Within DFT (r2SCAN), orthorhombic Ca2CuAu3 (space group Fmmm, #69) is found to have a mean Bader charge (Ca) of 1.45 e, a mean Bader charge (Cu) of -0.17 e and a mean Bader charge (Au) of -0.91 e.

TiCoRhSi (space group F-43m) was studied in DFT (r2SCAN), where its mean Bader charge (Ti) equals 1.44 e, its mean Bader charge (Co) equals -0.19 e, its mean Bader charge (Rh) equals -1.23 e and its mean Bader charge (Si) equals -0.02 e.

tetragonal YNiBC (space group P4/nmm, #129) was studied in DFT (r2SCAN), where its mean Bader charge (Y) equals 1.88 e, its mean Bader charge (Ni) equals -0.14 e, its mean Bader charge (B) equals 0.51 e and its mean Bader charge (C) equals -2.25 e.

Within r2SCAN+rVV10, Cs6I3Br2F (space group C2/m) is found to have a mean Bader charge (Cs) of 0.83 e, a mean Bader charge (I) of -0.80 e, a mean Bader charge (Br) of -0.83 e and a mean Bader charge (F) of -0.90 e.

rhombohedral Mn3CrO8 (space group R-3m, #166) was studied in r2SCAN+U+rVV10, where its mean Bader charge (Mn) equals 2.00 e, its mean Bader charge (Cr) equals 2.07 e and its mean Bader charge (O) equals -1.01 e.

cubic Li2PdIn (space group F-43m, #216) was studied in DFT (r2SCAN), where its mean Bader charge (Li) equals 0.85 e, its mean Bader charge (Pd) equals -1.39 e and its mean Bader charge (In) equals -0.31 e.

trigonal Rb2Sn2Ge2O7 (space group P-3m1, #164) was studied in DFT (r2SCAN), where its mean Bader charge (Rb) equals 0.87 e, its mean Bader charge (Sn) equals 1.34 e, its mean Bader charge (Ge) equals 2.48 e and its mean Bader charge (O) equals -1.34 e.

monoclinic Tm(NO3)3 (space group P2_1/c, #14) was studied in r2SCAN+rVV10, where its mean Bader charge (Tm) equals 2.30 e, its mean Bader charge (N) equals 0.91 e and its mean Bader charge (O) equals -0.56 e.

Sc8As4S3 (space group C2/m) was studied in DFT (r2SCAN), where its mean Bader charge (Sc) equals 1.52 e, its mean Bader charge (As) equals -1.84 e and its mean Bader charge (S) equals -1.60 e.

Within DFT (r2SCAN), orthorhombic Ca2RhCuIn (space group Imm2, #44) is found to have a mean Bader charge (Ca) of 1.33 e, a mean Bader charge (Rh) of -1.47 e, a mean Bader charge (Cu) of -0.77 e and a mean Bader charge (In) of -0.43 e.

Within r2SCAN+rVV10, trigonal CsSrAcBr6 (space group P-31c, #163) is found to have a mean Bader charge (Cs) of 0.87 e, a mean Bader charge (Sr) of 1.59 e, a mean Bader charge (Ac) of 2.17 e and a mean Bader charge (Br) of -0.77 e.

Within DFT (r2SCAN), Ta5W2 (space group R-3m) is found to have a mean Bader charge (Ta) of 0.35 e and a mean Bader charge (W) of -0.88 e.

Rb2Li2ThSe4 (space group C2/m) was studied in r2SCAN+rVV10, where its mean Bader charge (Rb) equals 0.80 e, its mean Bader charge (Li) equals 0.87 e, its mean Bader charge (Th) equals 2.23 e and its mean Bader charge (Se) equals -1.40 e.

monoclinic Hf2CoGa3 (space group Cm, #8) was studied in DFT (r2SCAN), where its mean Bader charge (Hf) equals 1.45 e, its mean Bader charge (Co) equals -0.89 e and its mean Bader charge (Ga) equals -0.67 e.

Within r2SCAN+U, orthorhombic CaNi2O3(O2) (space group Pmmn, #59) is found to have a mean Bader charge (Ca) of 1.63 e, a mean Bader charge (Ni) of 1.45 e and a mean Bader charge (O) of -0.90 e.

In2GaAs3 (space group I-4m2) was studied in r2SCAN+rVV10, where its mean Bader charge (In) equals 0.83 e, its mean Bader charge (Ga) equals 0.77 e and its mean Bader charge (As) equals -0.81 e.

Within DFT (r2SCAN), tetragonal YPtGa3 (space group I4mm, #107) is found to have a mean Bader charge (Y) of 1.76 e, a mean Bader charge (Pt) of -1.64 e and a mean Bader charge (Ga) of -0.04 e.

orthorhombic SrZnGa2Ge (space group Imm2, #44) was studied in DFT (r2SCAN), where its mean Bader charge (Sr) equals 1.39 e, its mean Bader charge (Zn) equals -0.04 e, its mean Bader charge (Ga) equals -0.24 e and its mean Bader charge (Ge) equals -0.87 e.

rhombohedral Cs2Cd(SeO3)2 (space group R-3m, #166) was studied in DFT (r2SCAN), where its mean Bader charge (Cs) equals 0.88 e, its mean Bader charge (Cd) equals 1.37 e, its mean Bader charge (Se) equals 1.96 e and its mean Bader charge (O) equals -1.17 e.

orthorhombic AgHf2TeO8 (space group Cmmm, #65) was studied in DFT (r2SCAN), where its mean Bader charge (Ag) equals 1.11 e, its mean Bader charge (Hf) equals 2.75 e, its mean Bader charge (Te) equals 3.53 e and its mean Bader charge (O) equals -1.27 e.

Within DFT (r2SCAN), cubic ScTiZnGa (space group F-43m, #216) is found to have a mean Bader charge (Sc) of 1.40 e, a mean Bader charge (Ti) of 0.98 e, a mean Bader charge (Zn) of -0.98 e and a mean Bader charge (Ga) of -1.40 e.

Zr8Co2Pt (space group C2/m) was studied in DFT (r2SCAN), where its mean Bader charge (Zr) equals 0.88 e, its mean Bader charge (Co) equals -2.20 e and its mean Bader charge (Pt) equals -2.64 e.

triclinic Ag5(BF4)2F4 (space group P-1, #2) was studied in DFT (r2SCAN), where its mean Bader charge (Ag) equals 0.91 e, its mean Bader charge (B) equals 2.51 e and its mean Bader charge (F) equals -0.80 e.

Within DFT (r2SCAN), orthorhombic Sc6Ga2Sn (space group Immm, #71) is found to have a mean Bader charge (Sc) of 1.12 e, a mean Bader charge (Ga) of -2.17 e and a mean Bader charge (Sn) of -2.39 e.

Within r2SCAN+rVV10, triclinic C5H8BrIN2OS (space group P-1, #2) is found to have a mean Bader charge (C) of 0.53 e, a mean Bader charge (H) of 0.17 e, a mean Bader charge (O) of -1.23 e, a mean Bader charge (N) of -1.31 e, a mean Bader charge (S) of 0.17 e and a mean Bader charge (I) of 0.19 e.

monoclinic CaZn2(OH)6·2H2O (space group P2_1/c, #14) was studied in DFT (r2SCAN), where its mean Bader charge (Ca) equals 1.65 e, its mean Bader charge (Zn) equals 1.32 e, its mean Bader charge (O) equals -1.30 e and its mean Bader charge (H) equals 0.61 e.

Within r2SCAN+U, cubic Ba4Cu6F19 (space group I23, #197) is found to have a mean Bader charge (Ba) of 1.74 e, a mean Bader charge (Cu) of 1.33 e and a mean Bader charge (F) of -0.79 e.

Within DFT (r2SCAN), monoclinic Zr2PdZn2 (space group C2/m, #12) is found to have a mean Bader charge (Zr) of 1.26 e, a mean Bader charge (Pd) of -1.27 e and a mean Bader charge (Zn) of -0.62 e.

orthorhombic NaYb(CO3)F2 (space group Pnma, #62) was studied in DFT (r2SCAN), where its mean Bader charge (Na) equals 0.91 e, its mean Bader charge (Yb) equals 2.30 e, its mean Bader charge (C) equals 2.39 e, its mean Bader charge (O) equals -1.32 e and its mean Bader charge (F) equals -0.82 e.

Within DFT (r2SCAN), Ag5Au3 (space group I-4m2) is found to have a mean Bader charge (Ag) of 0.16 e and a mean Bader charge (Au) of -0.27 e.

Within DFT (r2SCAN), orthorhombic CaHf2N3 (space group Immm, #71) is found to have a mean Bader charge (Ca) of 1.44 e, a mean Bader charge (Hf) of 2.13 e and a mean Bader charge (N) of -1.90 e.

buergerite (NaFe3Al6Si6O21(BO3)3F) was studied in r2SCAN+U, where its mean Bader charge (F) equals -0.82 e.